Computed values

MACE-MPA-0 (machine-learned potential) gives Co_Hf^0 (next to 4 Co and 4 Fe) in Hf3FeCo2 (P-3m1, trigonal) (36-atom cell, from the pure elements) a defect formation enthalpy ΔH_f of 1.45 eV.
DFT-HSE06 predicts that a neutral Si vacancy (site 2 of 3) in Y2Ir3AuSi4 (C222) (40-atom cell, from the pure elements) (remark: doubtful: it includes the strain energy of another functional's geometry) has a defect formation enthalpy ΔH_f of 2.30 eV.
SevenNet-l3i5 (machine-learned potential) predicts that V_Mg^0 (site 2 of 2) in Mg2CdO3 (Cc, monoclinic) (36-atom cell, from the pure elements) has a defect formation enthalpy ΔH_f of 7.63 eV.
PET-OMat-S (machine-learned potential) gives V_S^0 (next to 3 W) in WMo3S4Te4 (P-6m2, hexagonal) (48-atom cell, from the pure elements) (remark: doubtful: it includes the strain energy of another functional's geometry) a defect formation enthalpy ΔH_f of 3.43 eV.
r²SCAN+SOC gives V_Ba^0 in BaCaMgAu2 (I-4m2, tetragonal) (25-atom cell, from the pure elements) (remark: doubtful: it includes the strain energy of another functional's geometry) a defect formation enthalpy ΔH_f of 2.56 eV.
DFT-r2SCAN gives V_Ra^0 in Ra2CaSeO6 (Fm-3m, cubic) (40-atom cell, from the pure elements) a defect formation enthalpy ΔH_f of 9.19 eV.
DFT-HSE06 predicts that V_Ge^0 in Ti6Ge2Si (P31m, trigonal) (54-atom cell, from the pure elements) (remark: doubtful: it includes the strain energy of another functional's geometry) has a defect formation enthalpy ΔH_f of 4.13 eV.
DFT-HSE06 gives Hg_i^0 in CdHg4Zn3Te8 (Cmm2, orthorhombic) (32-atom cell, from the pure elements) (remark: doubtful: it includes the strain energy of another functional's geometry) a defect formation enthalpy ΔH_f of 1.89 eV.
DFT-r2SCAN gives V_Zn^0 in Ba4Rh2AuZn (P-6m2, hexagonal) (32-atom cell, from the pure elements) a defect formation enthalpy ΔH_f of 0.93 eV.
SG4 predicts that V_Al^0 (6-fold site) in Rh2Al3 (P-3m1, trigonal) (30-atom cell, Al-rich) (remark: doubtful: it includes the strain energy of another functional's geometry) has a defect formation enthalpy ΔH_f of 3.20 eV.
SevenNet-0 (machine-learned potential) predicts that V_O^0 (site 3 of 4) in CuZn2P2O8 (P-1, triclinic) (26-atom cell, from the pure elements) has a defect formation enthalpy ΔH_f of 3.83 eV.
r²SCAN+rVV10 predicts that V_In^0 (14-fold site) in SrMg4In8 (C2/m, monoclinic) (26-atom cell, from the pure elements) has a defect formation enthalpy ΔH_f of 0.76 eV.
DFT-PBEsol predicts that a neutral Ti vacancy (site 2 of 2) in HfZr2Ti3N6 (P2/m) (24-atom cell, from the pure elements) has a defect formation enthalpy ΔH_f of 2.76 eV.
DFT-HSE06 gives V_As^0 (4-fold site) in Sr2Pd4As3 (C2, monoclinic) (36-atom cell, from the pure elements) (remark: doubtful: it includes the strain energy of another functional's geometry) a defect formation enthalpy ΔH_f of 2.67 eV.
r²SCAN-L predicts that V_Mg^0 in ordered Mg0.5Hg0.5Se (Pmn21, orthorhombic) (32-atom cell, from the pure elements) (remark: doubtful: it includes the strain energy of another functional's geometry) has a defect formation enthalpy ΔH_f of 4.72 eV.
DFT-r2SCAN predicts that V_Nb^0 in ordered Ta0.5Nb0.5W (Pmmm, orthorhombic) (32-atom cell, from the pure elements) has a defect formation enthalpy ΔH_f of 3.79 eV.
r²SCAN+D4 predicts that V_S^0 (next to 1 Hg and 3 Zn) in ordered Hg0.2Zn0.8S (I-4, tetragonal) (30-atom cell, from the pure elements) has a defect formation enthalpy ΔH_f of 2.56 eV.
DFT-PBEsol gives a neutral H interstitial in NaLa2FeO6 (R-3) (30-atom cell, from the pure elements) a defect formation enthalpy ΔH_f of -0.50 eV.
r²SCAN-L predicts that V_Bi^0 (6-fold site) in Rh3Bi2S2 (R-3m, rhombohedral) (28-atom cell, from the pure elements) (remark: doubtful: it includes the strain energy of another functional's geometry) has a defect formation enthalpy ΔH_f of 1.54 eV.
DFT-PBEsol predicts that La_i^0 in La3Ru2Zn9 (C2/m, monoclinic) (28-atom cell, from the pure elements) has a defect formation enthalpy ΔH_f of 1.98 eV.
optB88-vdW predicts that In_Al^0 in In3AlP2Sb2 (Fmm2, orthorhombic) (32-atom cell, from the pure elements) (remark: doubtful: it includes the strain energy of another functional's geometry) has a defect formation enthalpy ΔH_f of 0.90 eV.
DFT-HSE06 gives a neutral Ga-on-Sb antisite (next to 1 Al and 3 Ga) in Ga4Al2P3Sb3 (Pm) (24-atom cell, from the pure elements) (remark: doubtful: it includes the strain energy of another functional's geometry) a defect formation enthalpy ΔH_f of 1.42 eV.
optB88-vdW gives V_Ba^0 in Ba2GeTe5 (Cm, monoclinic) (32-atom cell, from the pure elements) (remark: doubtful: it includes the strain energy of another functional's geometry) a defect formation enthalpy ΔH_f of 4.65 eV.
BEEF-vdW gives V_Mg^0 (site 2 of 3) in CaMg5Sc4 (P4/mmm, tetragonal) (40-atom cell, from the pure elements) (remark: doubtful: it includes the strain energy of another functional's geometry) a defect formation enthalpy ΔH_f of 1.46 eV.
MS1 gives V_Se^0 (site 1 of 6) in BaB2SiSe6 (P1, triclinic) (30-atom cell, from the pure elements) (remark: doubtful: it includes the strain energy of another functional's geometry) a defect formation enthalpy ΔH_f of 2.03 eV.
MS0 predicts that Na_i^0 in NaTi5Se8 (C2/m, monoclinic) (28-atom cell, from the pure elements) (remark: doubtful: it includes the strain energy of another functional's geometry) has a defect formation enthalpy ΔH_f of -0.43 eV.
DFT-HSE06 predicts that B_i^0 in Zr4CuC2 (Cmcm, orthorhombic) (28-atom cell, from the pure elements) (remark: doubtful: it includes the strain energy of another functional's geometry) has a defect formation enthalpy ΔH_f of 0.98 eV.
MS2 predicts that a neutral Li interstitial in Mg3Cd5S6Se2 (Cm) (32-atom cell, from the pure elements) (remark: doubtful: it includes the strain energy of another functional's geometry) has a defect formation enthalpy ΔH_f of 0.48 eV.
TM predicts that a neutral Ta vacancy (next to 8 Ru, 4 Ta and 2 Ti) in Ti3Ta2NbRu6 (P4mm) (24-atom cell, from the pure elements) (remark: doubtful: it includes the strain energy of another functional's geometry) has a defect formation enthalpy ΔH_f of 1.73 eV.
optB88-vdW gives a neutral Sb vacancy in In3AlAs3Sb (Pmm2) (32-atom cell, from the pure elements) (remark: doubtful: it includes the strain energy of another functional's geometry) a defect formation enthalpy ΔH_f of 2.41 eV.
HSE06+D3(BJ) gives V_Zr^0 (site 1 of 2) in Hf3Zr2S9Se (P3m1, trigonal) (45-atom cell, from the pure elements) (remark: doubtful: it includes the strain energy of another functional's geometry) a defect formation enthalpy ΔH_f of 7.79 eV.
r²SCAN+rVV10 gives I_Te^0 in Cs2TeCl4I2 (I4/mmm, tetragonal) (36-atom cell, from the pure elements) (remark: doubtful: it includes the strain energy of another functional's geometry) a defect formation enthalpy ΔH_f of 2.52 eV.